DFT results

trigonal CuZn$_3$O$_4$ [P3m1, No. 156] was studied in GGA-PBEsol, where its ρ equals 5.745 g cm⁻³, its mean NN distance equals 1.957 Å, its a-axis lattice constant equals 3.217 Å, its lattice constant c equals 10.44 Å and its average distance from the Cu site to its 4 nearest neighbors equals 1.959 Å.

Within r²SCAN, half-Heusler HfCoBi is found to have a ρ of 12.79 g cm⁻³, a mean NN distance of 2.660 Å, an a-axis lattice constant of 6.144 Å and an average distance from the Hf site to its 4 nearest neighbors of 2.660 Å.